First-principles data

formula  system  functional  remark  result
hydroxylated (0001) slab of wurtzite ZnO (bridging OH: 5.6 nm⁻²)  O atom (in C2H7O3Sn; bonded to H and Sn) of the adsorbed product of the step O-Sn(OMe)3* + H2O → O-Sn(OH)(OMe)2* + MeOH (earlier: Sn(OMe)4 monomer binds at O-H and loses OMe as MeOH), coverage 0.92 per nm²  r2SCAN+rVV10  the slab has an unscreened polarization field; the product may have lower forms  interatomic distance between bonded O and H atoms 0.96 Å; interatomic distance between bonded O and Sn atoms 1.97 Å; height relative to the topmost heavy atom of the surface before adsorption 3.3 Å
hydroxylated m-HfO₂(001) at a bridging OH coverage of 7.6 nm⁻²  surface O atom (bonded to H and 2 Hf; donating an H bond to O; 0.2 Å below the adsorbate-free surface's top heavy atom) beside the adsorbed product of the step O-HfCl3* + H2O → O-HfCl2(OH)* + HCl (earlier: HfCl4 binds at O-H and loses Cl as HCl), coverage 0.95 per nm²  r2SCAN+rVV10  the product may have lower forms  interatomic distance between bonded O and H atoms 0.99 Å; d_min(O–Hf) 2.11 Å; longest O–Hf bond length 2.16 Å; H···O hydrogen-bond length (as donor) 1.74 Å
GaN(10-10), with one OH on each top Ga and one H on each top N  surface O atom (bonded to H, and to Si of the adsorbate; accepting an H bond from N, donating an H bond to O; 0.9 Å above the adsorbate-free surface's top heavy atom) beside reacted SiMe3Cl (split into C3H10OSi (with OH from the slab, with no bond to the surface) and Cl (on Ga)), coverage 1.01 per nm²  r2SCAN+rVV10  other products may be lower  interatomic distance between bonded O and H atoms 0.99 Å; O(surface)-Si(adsorbate) bond distance 1.67 Å; length of the hydrogen bond accepted from nitrogen, measured between H and the acceptor 1.95 Å; H···O hydrogen-bond length (as donor) 1.72 Å
bare Ta(110)  O atom (bonded to H and C, and to Ta of the surface) of intact adsorbed acetylacetone (enol), coverage 0.81 per nm²  r2SCAN+rVV10  -  interatomic distance between bonded O and H atoms 0.97 Å; interatomic distance between bonded O and C atoms 1.47 Å; O–Ta(surf) bond length 2.18 Å; height relative to the topmost heavy atom of the surface before adsorption 2.3 Å
OH-terminated amorphous SiO₂ (4.1 OH nm⁻²)  O atom (in a molecule with no bond to the surface; bonded to H and C; accepting 2 H bonds from O, donating an H bond to O) of intact adsorbed tBuOH, coverage 0.69 per nm²  r2SCAN+rVV10  one small patch, and a learned potential made the glass; the surface is metastable, as it has a lower form  interatomic distance between bonded O and H atoms 0.97 Å; interatomic distance between bonded O and C atoms 1.48 Å; d_min(H···A) for H-bonds accepted from O 1.70 Å; H···O hydrogen-bond length (as donor) 2.27 Å; height relative to the topmost heavy atom of the surface before adsorption -0.7 Å
clean (111) surface of iridium  O atom (bonded to H and C, and to Ir of the surface) of intact adsorbed tBuOH, coverage 0.98 per nm²  r2SCAN+rVV10  -  interatomic distance between bonded O and H atoms 0.97 Å; interatomic distance between bonded O and C atoms 1.48 Å; O–Ir(surf) bond length 2.24 Å; height relative to the topmost heavy atom of the surface before adsorption 2.3 Å
bare rutile TiO2(110)  surface O atom (bonded to H and 2 Ti; level with the adsorbate-free surface's top heavy atom) beside reacted acetic acid (split into C2H3O2 (on Ti) and H (on O)), coverage 0.87 per nm²  r2SCAN+rVV10  other products may be lower  interatomic distance between bonded O and H atoms 0.96 Å; d_min(O–Ti) 2.02 Å; longest O–Ti bond length 2.03 Å
clean (0001) surface of cobalt  O atom (bonded to H and C, and to Co of the surface) of intact adsorbed BuOH, coverage 1.19 per nm²  r2SCAN+rVV10  -  interatomic distance between bonded O and H atoms 0.97 Å; interatomic distance between bonded O and C atoms 1.45 Å; O–Co(surf) bond length 2.12 Å; height relative to the topmost heavy atom of the surface before adsorption 2.3 Å
hydroxylated m-ZrO₂(-111) at a bridging OH coverage of 4.5 nm⁻²  O atom (in C9H17N2O3Zr; bonded to H and O; accepting an H bond from O, donating an H bond to O) of the adsorbed product of the step O-Zr(C5H5)(NMe2)2* + O3 → O-Zr(C5H5)(NMe2)(NMeCH2-OOOH)* (earlier: ZrCp(NMe2)3 binds at O-H and loses NMe2 as HNMe2), coverage 0.75 per nm²  r2SCAN+rVV10  the product may have lower forms  interatomic distance between bonded O and H atoms 1.03 Å; O–O bond length 1.40 Å; length of the hydrogen bond accepted from oxygen, measured between H and the acceptor 2.02 Å; H···O hydrogen-bond length (as donor) 1.55 Å; height relative to the topmost heavy atom of the surface before adsorption 0.9 Å
hydroxyl-terminated α-Al₂O₃(0001) at a bridging OH coverage of 15.3 nm⁻²  surface O atom (bonded to H and 2 Al, and to Ga of the adsorbate; donating 2 H bonds to O; 0.2 Å above the adsorbate-free surface's top heavy atom; one of 2 alike) beside reacted Ga2Cl6 (split into 2 × Cl3Ga (on O)), coverage 0.73 per nm²  r2SCAN+rVV10  other products may be lower  interatomic distance between bonded O and H atoms 0.99 Å; d_min(O–Al) 1.93 Å; longest O–Al bond length 2.23 Å; O(surface)-Ga(adsorbate) bond distance 1.94 Å; shortest H···O distance as hydrogen-bond donor 1.93 Å
AlN(0001) slab with three F adatoms per four first-layer Al atoms  O atom (bonded to H and C, and to Al of the surface; donating an H bond to F) of intact adsorbed acetic acid, coverage 1.00 per nm²  r2SCAN+rVV10  the slab has an unscreened polarization field; a bond of the surface opens  interatomic distance between bonded O and H atoms 1.04 Å; interatomic distance between bonded O and C atoms 1.37 Å; O–Al(surf) bond length 1.94 Å; H···F hydrogen-bond length (as donor) 1.51 Å; height relative to the topmost heavy atom of the surface before adsorption 0.0 Å